hydroxylated monoclinic HfO2(-111), with 2.3 terminal OH and 2.3 bridging OH per nm², then modified (OH replaced by Cl: 3.1 per nm²), recoil ejection of HfCl2 from the surface, kick along the outward normal to the group HfCl2 as a whole with ligands that it shared with its neighbours, which has 5 Hf-O and 3 Cl-Hf bonds to the surface and whose Hf lies 1.83 Å below the highest atom, 1.31 nm² cell at 0 K, one trajectory after a recoil of 18.42 eV
functional: r2SCAN molecular dynamics
angle of its flight from the normal (as the HfCl2O comes clear): 52 degrees
kinetic energy of its lateral motion (as the HfCl2O comes clear): 1.21 eV
kinetic energy of its rotation and vibration (as the HfCl2O comes clear): 0.68 eV
kinetic energy of the slab (as the HfCl2O comes clear): 2.44 eV
largest displacement in the slab (as the HfCl2O comes clear): 0.85 Å

RhSi (space group Pnma), vacancy-mediated migration of cobalt, substitutional on the Si site, paired with a Si vacancy, b < a < c setting, chemical potentials limited by the elemental phases or spontaneous vacancy formation, competing compounds neglected
functional: optB86b-vdW on r2SCAN geometries
remark: the same calculation in r2SCAN missed its lab check; diffusion in real samples may be far faster
activation energy of diffusion with equilibrium vacancies (Rh-rich): 1.87 eV
activation energy of diffusion with equilibrium vacancies (Si-rich): 3.44 eV

amorphous mixed oxide of indium, gallium and zinc in the atomic proportions 1:3:6, O atom (bonded to 1 In and 2 Zn at 1.92 to 2.07 Å), non-defective cell, melt-quench realization 7
functional: r2SCAN with semicore states
remark: such values missed their lab check; a learned potential made the glass
quadrupole coupling C_Q of ¹⁷O: 3.87 MHz

bare C54-phase TiSi$_2$(001), Cl atom (in CH3AlCl2; bonded to Al, and to Ti of the surface; one of 2 alike) of reacted AlMeCl2 (inserted into a surface bond), surface coverage 0.64 nm⁻²
functional: r2SCAN on r2SCAN+rVV10 geometries
remark: the thin slab distorts; the surface is metastable, as it has a lower form; other products may be lower
Bader charge of Cl (ground state): -0.80 e
Bader charge of Cl (with the core hole, counting its charge): -0.11 e
adsorbate's gain of Bader electrons with the core hole (which overstates the charge transfer): 0.46
range of the initial-state Cl 2p3/2 shifts over the like atoms (highest less lowest): 0.07 eV